ZrS₃ (zirconium trisulphide) [No. 11], 2D slab, 1 layer; rev-vdW-DF2; electron affinity (EA) 5.0 eV
AgInSiSe₄ [No. 82]; PET-OMat-S+D3(BJ) (machine-learned potential); formation energy from the elements -0.4 eV atom⁻¹
NiBi₂PtO₆ [No. 146], neutral missing O atom (2-fold site), 30-atom cell, from the pure elements; DFT-PBEsol; ΔE_f 2.4 eV
MnPt₃Sb₈ [No. 148]; DFT-r2SCAN (remark: not the ground state); N(E) within ~0.4 eV of E_F 0.199 states/eV per atom; spin polarisation of the electronic states near the Fermi level 8.29 %; maximum spin magnetic moment on a single atom 3.607 Bohr magnetons
chalcopyrite CdGeP2 [I-42d], V substituting for Cd, 25% V; PBEsol+SOC; net magnetic moment of the simulation cell (spin only) 2.999 Bohr magnetons; maximum spin magnetic moment on a single atom 2.196 Bohr magnetons; max. abs. orbital moment on a single atom 0.046 Bohr magnetons
Al₄Ti₃C₆ [No. 166], O replacing C (next to 3 Al and 3 Ti), 16.7% O; DFT-HSE06 (remark: doubtful: the average over energy may be far from the value at the Fermi level itself, and can even change the other way); N(E) within ~0.4 eV of E_F 0.163 states/eV per atom
AgCu [No. 166], (112̄0)-oriented surface, 5.5 Å film; vdW-DF-cx; N(E) within ~0.2 eV of E_F 0.340 states/eV per atom
Y₃RuI₃ [No. 11], Ta replacing Y (12-fold site), 1 in 12; DFT-PBEsol (remark: doubtful: the moment doesn't fit the electron count, so bands are partly filled on this k-mesh); net magnetic moment of the simulation cell (spin only) 0.654 Bohr magnetons; maximum spin magnetic moment on a single atom 0.382 Bohr magnetons
MgTiAu₄ [No. 123], (110)-oriented surface, 9.6 Å film; DFT-PBEsol; surface energy per unit area 1.2 J/m²
GdO₂ [No. 12], S replacing O (4-fold site), 1 in 16; RS-DDH; computed maximum bandgap in the neighbourhood of the Fermi energy 5.167 eV; computed highest occupied to lowest unoccupied eigenvalue gap 5.167 eV; net magnetic moment of the simulation cell (spin only) 56 Bohr magnetons; maximum spin magnetic moment on a single atom 6.848 Bohr magnetons
triclinic La₂W₂O₉; r²SCAN+D3(BJ)-ATM; formation energy from the elements -3.1 eV atom⁻¹; vs measured: formation enthalpy -3707 kJ/mol, or -2.955 eV/atom
Ga₉NAs₈ [No. 157], neutral As on the Ga site (site 1 of 4), 36-atom cell; DFT-r2SCAN; maximum change in position of a host atom 0.560 Å
MgCo₂B₂ [No. 139], (100)-oriented surface, 5.1 Å film; DFT-PBEsol; surface energy per unit area 2.8 J/m²
Zr4VCN4 [Cm], Hf substituting for Zr (site 4 of 4), 1 in 12; optB88-vdW; N(E) within ~0.4 eV of E_F 0.401 states/eV per atom
Nb₃Ru [No. 123], Mo replacing Nb (next to 8 Nb), 1 in 24; DFT-r2SCAN; N(E) within ~0.4 eV of E_F 0.567 states/eV per atom
Ca₃Ni₆Cu₂Al [No. 12]; DFT (LDA); N(E) within ~0.4 eV of E_F 0.655 states/eV per atom